Computed values

Crystal & Symmetry & Case & Theory & Calculated Eg^dir [eV] \\
\hline
RbLuTe2 & R-3m, no. 166 & keeping the CsLuTe2 lattice & HSE12s & 2.507 \\